{"formula": "SnCdLi₂Br₆", "sg": "#146", "xc": "GGA-PBEsol", "formation energy from the elements [eV/atom]": -1.2}
{"formula": "HP-Bi2O3", "sg": "P31c", "case": "-1.6% biaxial strain in the (0001) plane", "xc": "HSE06 hybrid DFT", "calculated E_g [eV]": 2.7, "lab value": "unstrained Bi2O3 (P21/c): band gap = 2.8 eV (approximate)"}